DFT results

* wurtzite AlN [P6_3mc], complex of a substitutional Zn impurity at the Al site and a N vacancy, charge -1, spin 1/2, about Cs symmetry, nucleus: Al with 3 N at 1.88 to 1.91 Å, with the most spin: r2SCAN on HSE06 geometries (remark: the sign means little, as η is near 1) ²⁷Al quadrupolar coupling constant 5.43 MHz
* α-Al2O3, complex of a substitutional N impurity at the O site and a substitutional Si impurity at the Al site, charge -1, spin 1/2, about C1 symmetry, nucleus: Al with 5 O at 1.87 to 2.01 Å and 1 N at 1.92 Å, 3.25 Å from the atom with the most spin: DD-PBE0 on HSE06 geometries (remark: this charge is never the stable one) ²⁷Al quadrupolar coupling constant -7.47 MHz, ∫(ρ↑ − ρ↓) dV over the atom's Voronoi cell 0.005 electrons